Crystal & Case & Method & Remark & Result \\
\hline
the reaction CH3CH* → CH3C* + H* on Co(0001) & - & r2SCAN+rVV10//rev-vdW-DF2 & not checked against measurements & reaction energy with each species adsorbed separately -0.49 eV \\
bare Mo(110) & reaction MoCl5 → MoCl4* + Cl* at a full inhibitor layer of benzaldehyde (bound by benzaldehyde → C7H5O* + ½ H2; 2.0 per nm²), less one molecule per cell,, 1.54 nm² cell & r2SCAN+rVV10 & not checked against measurements; other bonds change too & ΔEr for forming the adsorbed products from the non-interacting reactants -7.38 eV \\
organosilicate glass (SiCOH) with CH3/Si = 1/3 (Si30C10O55H30 model) & reaction Si-O + H2 → Si-H + H-O of one molecule with one Si-O bond, scissile bond 1.63 Å, one site picked for low product energy, Si reaction center bound to 3 O and 1 C, departing O bound to 2 Si at 145° from the scissile bond & rev-vdW-DF2 on r2SCAN+rVV10 geometries & the same calculation in r2SCAN+rVV10 missed its lab check on reaction energies; the glass is a bond-switching model & energy of reaction from the separated gas molecule and glass, negative when energetically favored 0.64 eV \\
reaction Hdmap* → dmap* + H* on Si-terminated NiSi2(111) & Hdmap: 1-dimethylamino-2-propanol, dmap: 1-dimethylamino-2-propoxide & optB88-vdW//rev-vdW-DF2 & not checked against measurements & reaction energy with each species adsorbed separately -1.18 eV \\
reaction cyclo[CH2CH2CH2CHCHCH]* → chd* + H* on Si-terminated tetragonal MoSi2(112) & chd: 1,3-cyclohexadiene & r2SCAN+rVV10//rev-vdW-DF2 & not checked against measurements & reaction energy with each species adsorbed separately -0.30 eV \\
CH3NC* dissociation into CH2NC* + H* on ScSi(010) (Sc/Si termination, c < a < b setting) & - & r2SCAN+rVV10//rev-vdW-DF2 & not checked against measurements & reaction energy with each species adsorbed separately 0.38 eV \\
the reaction Mo(NH)(OH)Cl* → Mo(NH)(OH)* + Cl* on Mo/N-terminated β-Mo2N(001) & - & r2SCAN+rVV10//rev-vdW-DF2 & this method puts whole depositions too far uphill & reaction energy with each species adsorbed separately -0.20 eV \\
clean GaN(10-10) with one Al atom substituted at the nearest same-type surface site not bonded to the reaction site & reaction NH3(g) → NH2* + H* (dissociative adsorption; NH2 goes to the Ga atom and H to the N atom) at two bonded surface atoms (bare Ga and bare N), surface supercell of 1.32 nm² & r2SCAN+rVV10 & not checked against measurements & ΔE_rxn from the separated reactants to the product -2.14 eV \\
the reaction CH3CH2CH2* → CH3CHCH2* + H* on Si-terminated MnP-type RhSi(011) (axes b < a < c) & - & rev-vdW-DF2 & not checked against measurements & reaction energy with each species adsorbed separately 0.61 eV \\
reaction Ru(tmm)(CO)* → Ru(tmm)* + CO* on Ru(0001) & tmm: trimethylenemethane & rev-vdW-DF2 & this method puts whole depositions too far uphill & reaction energy with each species adsorbed separately 0.23 eV \\
Al(C2H5)2Cl* → Al(C2H5)Cl* + C2H5* step on the Al-terminated (110) facet of γ-TiAl & - & rev-vdW-DF2 & this method puts whole depositions too far uphill & reaction energy with each species adsorbed separately -0.02 eV \\
reaction (Cp)* → CHCHCHCHCH* on Rh(111) precovered with 3.0 I per nm² & A = 1.01 nm² & rev-vdW-DF2 & not checked against measurements & reaction energy with each species adsorbed separately 0.49 eV \\